* the gas-phase reaction Ti(MeCp)(OtBu)3 → Ti(MeCp)(OtBu)2 + OtBu: a collision-limit estimate on ωB97M(2)//PBE0-D3(BJ) (remark: not checked against measurements) log10 of the upper-bound first-order rate constant (s⁻¹) in the high-pressure limit at 200 °C -20.1, log10 of the upper-bound first-order rate constant (s⁻¹) in the high-pressure limit at 300 °C -12.9, log10 of the upper-bound first-order rate constant (s⁻¹) in the high-pressure limit at 400 °C -7.8
* gas-phase reaction Zn(hfac)2 → Zn(hfac) + hfac, hfac: hexafluoroacetylacetonato: a collision-limit estimate on r2SCAN-D4//PBE0-D3(BJ) (remark: not checked against measurements) log10 of the upper-bound first-order rate constant (s⁻¹) in the high-pressure limit at 200 °C -25.7, log10 of the upper-bound first-order rate constant (s⁻¹) in the high-pressure limit at 300 °C -17.4, log10 of the upper-bound first-order rate constant (s⁻¹) in the high-pressure limit at 400 °C -11.5
* gas-phase reaction GeH3(OH) → GeH3 + OH: a collision-limit estimate on ωB97M(2)//PBE0-D3(BJ) (remark: not checked against measurements) log10 of the upper-bound first-order rate constant (s⁻¹) in the high-pressure limit at 200 °C -29.0, log10 of the upper-bound first-order rate constant (s⁻¹) in the high-pressure limit at 300 °C -20.9, log10 of the upper-bound first-order rate constant (s⁻¹) in the high-pressure limit at 400 °C -15.3
* gas-phase reaction MgCp(SMe) → MgCp + SMe: a collision-limit estimate on ωB97M(2)//PBE0-D3(BJ) (remark: not checked against measurements) log10 of the upper-bound first-order rate constant (s⁻¹) in the high-pressure limit at 200 °C -16.8, log10 of the upper-bound first-order rate constant (s⁻¹) in the high-pressure limit at 300 °C -10.8, log10 of the upper-bound first-order rate constant (s⁻¹) in the high-pressure limit at 400 °C -6.6
* gas-phase reaction ScCp2(OEt) → ScCp2 + OEt: a collision-limit estimate on ωB97M-V//PBE0-D3(BJ) (remark: not checked against measurements; unsure, as CCSD(T) disagrees) log10 of the upper-bound first-order rate constant (s⁻¹) in the high-pressure limit at 200 °C -27.3, log10 of the upper-bound first-order rate constant (s⁻¹) in the high-pressure limit at 300 °C -19.0, log10 of the upper-bound first-order rate constant (s⁻¹) in the high-pressure limit at 400 °C -13.2
* gas-phase reaction Ti(NMe2)(OMe)3 → Ti(NMe2)(OMe)2 + OMe: a collision-limit estimate on PBE0-D3(BJ) (remark: not checked against measurements) log10 of the upper-bound first-order rate constant (s⁻¹) in the high-pressure limit at 200 °C -22.9, log10 of the upper-bound first-order rate constant (s⁻¹) in the high-pressure limit at 300 °C -15.6, log10 of the upper-bound first-order rate constant (s⁻¹) in the high-pressure limit at 400 °C -10.4
* gas-phase reaction Ti(hmds)(OMe)3 → Ti(OMe)3 + hmds, hmds: bis(trimethylsilyl)amido: a collision-limit estimate on ωB97M-V//PBE0-D3(BJ) (remark: not checked against measurements; unsure, as CCSD(T) disagrees) log10 of the upper-bound first-order rate constant (s⁻¹) in the high-pressure limit at 200 °C -16.8, log10 of the upper-bound first-order rate constant (s⁻¹) in the high-pressure limit at 300 °C -9.8, log10 of the upper-bound first-order rate constant (s⁻¹) in the high-pressure limit at 400 °C -5.0
* the gas-phase reaction Ga(NMe2)2(OiPr) → Ga(NMe2)2 + OiPr: a collision-limit estimate on ωB97M-V//PBE0-D3(BJ) (remark: not checked against measurements) log10 of the upper-bound first-order rate constant (s⁻¹) in the high-pressure limit at 200 °C -22.2, log10 of the upper-bound first-order rate constant (s⁻¹) in the high-pressure limit at 300 °C -14.8, log10 of the upper-bound first-order rate constant (s⁻¹) in the high-pressure limit at 400 °C -9.6
* gas-phase reaction CrO2I2 → CrO2I + I: a collision-limit estimate on r2SCAN-D4//PBE0-D3(BJ) (remark: not checked against measurements) log10 of the upper-bound first-order rate constant (s⁻¹) in the high-pressure limit at 200 °C -5.9, log10 of the upper-bound first-order rate constant (s⁻¹) in the high-pressure limit at 300 °C -1.9, log10 of the upper-bound first-order rate constant (s⁻¹) in the high-pressure limit at 400 °C 0.9
* gas-phase reaction NbCl4(NHMe) → NbCl4 + NHMe: a collision-limit estimate on ωB97M-V//PBE0-D3(BJ) (remark: not checked against measurements) log10 of the upper-bound first-order rate constant (s⁻¹) in the high-pressure limit at 200 °C -8.0, log10 of the upper-bound first-order rate constant (s⁻¹) in the high-pressure limit at 300 °C -3.3, log10 of the upper-bound first-order rate constant (s⁻¹) in the high-pressure limit at 400 °C -0.1
* gas-phase reaction WF5(OSiMe3) → WF5 + OSiMe3: a collision-limit estimate on ωB97M(2)//PBE0-D3(BJ) (remark: not checked against measurements) log10 of the upper-bound first-order rate constant (s⁻¹) in the high-pressure limit at 200 °C -31.0, log10 of the upper-bound first-order rate constant (s⁻¹) in the high-pressure limit at 300 °C -22.2, log10 of the upper-bound first-order rate constant (s⁻¹) in the high-pressure limit at 400 °C -15.9
* gas-phase reaction Hf(NMe2)3(acac) → Hf(NMe2)2(acac) + NMe2, acac: acetylacetonato: a collision-limit estimate on ωB97M(2)//PBE0-D3(BJ) (remark: not checked against measurements) log10 of the upper-bound first-order rate constant (s⁻¹) in the high-pressure limit at 200 °C -15.7, log10 of the upper-bound first-order rate constant (s⁻¹) in the high-pressure limit at 300 °C -9.5, log10 of the upper-bound first-order rate constant (s⁻¹) in the high-pressure limit at 400 °C -5.1
* gas-phase reaction MgCp(OH) → MgCp + OH: a collision-limit estimate on PBE0-D3(BJ) (remark: not checked against measurements) log10 of the upper-bound first-order rate constant (s⁻¹) in the high-pressure limit at 200 °C -31.2, log10 of the upper-bound first-order rate constant (s⁻¹) in the high-pressure limit at 300 °C -22.9, log10 of the upper-bound first-order rate constant (s⁻¹) in the high-pressure limit at 400 °C -17.1
* the gas-phase reaction [SnEt2]2 → 2 SnEt2: a collision-limit estimate on CCSD(T)//PBE0-D3(BJ) (remark: not checked against measurements) log10 of the upper-bound first-order rate constant (s⁻¹) in the high-pressure limit at 200 °C 4.6, log10 of the upper-bound first-order rate constant (s⁻¹) in the high-pressure limit at 300 °C 7.1, log10 of the upper-bound first-order rate constant (s⁻¹) in the high-pressure limit at 400 °C 8.9
* gas-phase reaction MgCpBr → MgCp + Br: a collision-limit estimate on CCSD(T)//PBE0-D3(BJ) (remark: not checked against measurements) log10 of the upper-bound first-order rate constant (s⁻¹) in the high-pressure limit at 200 °C -29.1, log10 of the upper-bound first-order rate constant (s⁻¹) in the high-pressure limit at 300 °C -21.2, log10 of the upper-bound first-order rate constant (s⁻¹) in the high-pressure limit at 400 °C -15.6
* gas-phase reaction Mo(Me-amd)3 → Mo(Me-amd)2 + Me-amd, Me-amd: N,N'-dimethylacetamidinato: a collision-limit estimate on ωB97M(2)//PBE0-D3(BJ) (remark: not checked against measurements) log10 of the upper-bound first-order rate constant (s⁻¹) in the high-pressure limit at 200 °C -19.7, log10 of the upper-bound first-order rate constant (s⁻¹) in the high-pressure limit at 300 °C -12.8, log10 of the upper-bound first-order rate constant (s⁻¹) in the high-pressure limit at 400 °C -7.9